formula  system  method  remark  result
hydroxylated hexagonal La₂O₃(0001) surface with 10.0 OH/nm²  reaction O-Hf(NMe2)3* + H2O → O-Hf(NMe2)2(OH)* + HNMe2 (co-reactant's ligand exchange; following O-H* + Hf(NMe2)4 → O-Hf(NMe2)3* + HNMe2; the grafted Hf is bonded to one O and two OH of the surface), surface supercell of 1.20 nm²  HSE06-D3(BJ)//r²SCAN+rVV10  r2SCAN+rVV10 missed its lab check on barriers; a higher saddle may lie on the way; the saddle covers only a later part of the step  E_act, measured from the start of the reaction coordinate 0.68 eV; relative energy of the transition state (zero = separated reactants) -0.67 eV; Eb,rev referenced to the adsorbed products -0.01 eV; Ea,overall incl. desorption (largest energy increase from any state to a later one) 0.72 eV
Si(100)-(2×1):OH,H with one OH and one H per dimer and the OH groups aligned along one side of the row  reaction O-H* + MoO2Cl2 → O-MoO2Cl* + HCl (first ligand exchange), surface supercell of 1.18 nm²  RPBE//r²SCAN+rVV10  r2SCAN+rVV10 missed its lab check on barriers  barrier height referenced to the adsorbed state 0.74 eV; relative energy of the transition state (zero = separated reactants) 1.04 eV; Eb,rev referenced to the adsorbed products 0.29 eV; Ea,overall incl. desorption (largest energy increase from any state to a later one) 1.04 eV
amorphous Ta2O5 with 4.7 OH per nm²  reaction HfCp(NMe2)3 → Hf(C5H5)(NMe2)2* + NMe2* (HfCp(NMe2)3 = (cyclopentadienyl)tris(dimethylamido)hafnium), 1.27 nm² cell  ωB97M-V//r²SCAN+rVV10  r2SCAN+rVV10 missed its lab check on barriers; one patch of a glass that a learned potential made; the slab has a lower form  surface reaction barrier starting from the adsorbed state 0.37 eV; ΔETS (vs. separated reactants) -1.84 eV
a-SiO₂ with an OH site density of 4.1 sites/nm²  reaction C5H13O2Si* + H2O → C5H14O3Si + H* at a full inhibitor layer of trimethoxy(propyl)silane (bound by Si(nPr)(OMe)3 + H* → SiC5H13O2* + CH4O; 2.8 per nm²), supercell area of 1.45 nm²  optB88-vdW//r²SCAN+rVV10  r2SCAN+rVV10 missed its lab check on layers' densities and losses; one patch of a glass that a learned potential made; the slab has a lower form  surface reaction barrier starting from the adsorbed state 1.40 eV; ΔETS (vs. separated reactants) 0.96 eV; energy change of reaction from isolated reactants to adsorbed products 0.23 eV; reaction energy including product desorption, relative to the separated reactants 1.29 eV; energy of desorption of the volatile product 1.06 eV
otherwise H-covered Si(001)-2×1, with one Sn atom just under the site  reaction SiHCl3(g) → SiHCl2* + Cl* (dissociative adsorption) at the two atoms of one dimer (bare Si and bare Si), 2.36 nm² cell  HSE06-D3(BJ)//r²SCAN+rVV10  r2SCAN+rVV10 missed its lab check on barriers  barrier height referenced to the adsorbed state 0.15 eV; relative energy of the transition state (zero = separated reactants) -0.40 eV; energy barrier of the reverse step 2.22 eV; overall energy barrier (largest rise from any state to a later one) 0.15 eV
H-terminated Si(001)-(2×1) apart from the reaction site, with one C atom in the nearest equivalent top-layer site not bonded to the reaction site  reaction Cl* + H* → HCl(g) (recombinative desorption) at the two atoms of one dimer (Si-Cl and Si-H), surface supercell of 2.36 nm²  HSE06-D3(BJ)//r²SCAN+rVV10  r2SCAN+rVV10 missed its lab check on barriers; the saddle may be that of another motion  activation barrier 2.68 eV; Eb,rev referenced to the adsorbed products 0.00 eV; Ea,overall incl. desorption (largest energy increase from any state to a later one) 2.98 eV
low-k organosilicate glass (SiCOH) with a 2:3 CH3:Si ratio (Si₂₇C₁₈O₄₅H₅₄ supercell)  reaction Si-CH3 + HCl → Si-Cl + CH4 of one molecule with one Si-CH3 bond, at the bond site of the lowest-energy saddle point identified  rev-vdW-DF2 on r²SCAN+rVV10 geometries  barely checked against measurements; the glass is a bond-switching model; probably about 0.2 eV too low, to judge by coupled cluster on molecules  barrier height from the molecule's lowest-energy configuration adjacent to the bond 1.64 eV
Cl-terminated Ge(001)-(2×1) except at the reaction site  reaction SiHCl3(g) → SiHCl2* + Cl* (dissociative adsorption) at the two atoms of one dimer (bare Ge and bare Ge), surface supercell of 2.56 nm²  rev-vdW-DF2//r²SCAN+rVV10  r2SCAN+rVV10 missed its lab check on barriers  barrier height referenced to the adsorbed state 0.80 eV; relative energy of the transition state (zero = separated reactants) 0.18 eV; energy barrier of the reverse step 1.14 eV; overall energy barrier (largest rise from any state to a later one) 0.80 eV
Pt(111) with a terrace Cl coverage of 0.9 nm⁻²  etch step *Pt + *Cl → PtCl(g) (the Pt is an adatom, and takes Cl from the terrace), cell area 1.07 nm²  RPBE//r²SCAN+rVV10  not checked against measurements; its electronic state is in doubt; the saddle may be that of another motion  activation barrier -0.01 eV; reverse barrier height referenced to the adsorbed products 0.57 eV
amorphous HfO2 with 6.7 OH per nm²  reaction Ti(NMe2)4 → Ti(NMe2)3* + NMe2* (Ti(NMe2)4 = tetrakis(dimethylamido)titanium), 1.19 nm² cell  rev-vdW-DF2//r²SCAN+rVV10  r2SCAN+rVV10 missed its lab check on barriers; a lower path may exist; includes a rearrangement of the surface; one patch of a glass that a learned potential made  surface reaction barrier starting from the adsorbed state 1.16 eV
clean W(110)  reaction Mo(NMe2)4 → C8H23MoN4* + H* (by C-H scission; Mo(NMe2)4 = tetrakis(dimethylamido)molybdenum), supercell area of 1.13 nm²  RPBE//r²SCAN+rVV10  r2SCAN+rVV10 missed its lab check on barriers; a lower, reacted state exists; other bonds change too; the adsorbed molecule has a nearly broken bond  surface reaction barrier starting from the adsorbed state 0.52 eV
amorphous WO3 with 4.1 OH per nm² (a model of tungsten's native oxide)  reaction BuSH → SBu* + H* (by S-H scission; BuSH = butanethiol), 1.46 nm² cell  HSE06-D3(BJ)//r²SCAN+rVV10  r2SCAN+rVV10 missed its lab check on barriers; one patch of a glass that a learned potential made  surface reaction barrier starting from the adsorbed state 1.31 eV; ΔETS (vs. separated reactants) 0.30 eV
bare Cu(111)  reaction HfCp(OMe)3 → Hf(C5H5)(OMe)2* + OMe* (HfCp(OMe)3 = (cyclopentadienyl)trimethoxohafnium), 0.88 nm² cell  rev-vdW-DF2//r²SCAN+rVV10  r2SCAN+rVV10 missed its lab check on barriers; crowded by its periodic images  surface reaction barrier starting from the adsorbed state 0.65 eV; ΔETS (vs. separated reactants) -0.17 eV
clean Ru(0001)  reaction B2H6 → H* + B2H5* (dissociative adsorption), surface supercell of 1.01 nm²  r²SCAN+rVV10  this method missed its lab check on barriers; no saddle was found  E_act, measured from the start of the reaction coordinate 0.00 eV
clean GaAs(001)-c(4×4)β  reaction SiH4(g) → SiH3* + H* (dissociative adsorption) at the two atoms of one dimer (bare As and bare As), the dimer is the middle one of its block, 1.28 nm² cell  HSE06-D3(BJ)//r²SCAN+rVV10  r2SCAN+rVV10 missed its lab check on barriers  barrier height referenced to the adsorbed state 1.64 eV; relative energy of the transition state (zero = separated reactants) 1.26 eV; overall energy barrier (largest rise from any state to a later one) 1.64 eV
a-Al₂O₃ with an OH site density of 7.2 sites/nm²  reaction C4H11OSi* + H* → C4H12OSi at a full inhibitor layer of butylsilane (bound by SiH3(nBu) + H* → SiC4H11* + H2; 2.7 per nm²), supercell area of 1.11 nm²  ωB97M-V//r²SCAN+rVV10  r2SCAN+rVV10 missed its lab check on layers' densities and losses; one patch of a glass that a learned potential made; the reference surface relaxed to a lower form; the slab has a lower form  activation energy 0.56 eV; ΔE_rxn to the adsorbed products 0.33 eV; reaction energy including product desorption 1.81 eV; energy of desorption of the volatile product 1.49 eV